First-principles data

## amorphous In-Zn oxide (In:Zn = 5:1), O atom (bonded to 3 In and 1 Zn; 2.95 Å from the defect) at interstitial H (charge -1; as a hydroxyl; nearest metals Zn at 2.2 Å, In at 2.3 Å, In at 2.6 Å, In at 2.8 Å and In at 3.4 Å)
r²SCAN results
remark: not checked against measurements; a learned potential made the glass; it may ionize in a larger cell; metals trap two of the electrons, and in HSE06 such forms are almost never as stable as charge +1; without the cell's charged background, about 0.2 eV higher per unit of positive charge; with the core hole its sign may differ
initial-state O 1s binding-energy shift (relative to its element's mean in the defect-free film): 0.17 eV
initial-state O 1s binding-energy shift (relative to the same atom without the defect): 0.38 eV

## a-Ga-Zn-O (cation ratio Ga:Zn = 1:1), O atom (neighbours Ga at 1.87 Å (which has 4 O), Zn at 1.97 Å (4 O), Zn at 2.05 Å (4 O), Zn at 2.07 Å (4 O)), defect-free, quenched sample 7
r²SCAN results
remark: not checked against measurements; a learned potential made the glass
initial-state O 1s binding-energy shift (relative to its element's mean in the defect-free film): 0.31 eV

## a-Ga-Zn-O (cation ratio Ga:Zn = 5:1), O atom (bonded to 2 Ga and 1 Zn; 3.38 Å from the defect) at an O vacancy with one H 2.1 Å away (charge -1; as H on metal; the missing O was bonded to 3 Ga; the metals nearest to the vacant site are Ga at 1.5 Å, Ga at 1.7 Å, Ga at 2.5 Å, Ga at 3.5 Å and Zn at 3.5 Å)
r²SCAN results
remark: not checked against measurements; a learned potential made the glass; metals trap two of the electrons; without the cell's charged background, about 0.2 eV higher per unit of positive charge; with the core hole its sign may differ
initial-state O 1s binding-energy shift (relative to its element's mean in the defect-free film): 0.21 eV
initial-state O 1s binding-energy shift (relative to the same atom without the defect): -0.09 eV

## a-In-Ga-O (cation ratio In:Ga = 1:5), O atom (bonded to 3 Ga; to 1 In and 3 Ga without the defect; 3.31 Å from the defect) at an O vacancy (charge +2; the missing O was bonded to 3 Ga; nearest metals Ga at 1.6 Å, Ga at 2.0 Å, Ga at 2.1 Å, In at 2.9 Å and Ga at 3.6 Å)
r²SCAN results
remark: not checked against measurements; a learned potential made the glass; without the cell's charged background, about 0.2 eV higher per unit of positive charge; with the core hole its sign may differ
initial-state O 1s binding-energy shift (relative to its element's mean in the defect-free film): 0.90 eV
initial-state O 1s binding-energy shift (relative to the same atom without the defect): 0.47 eV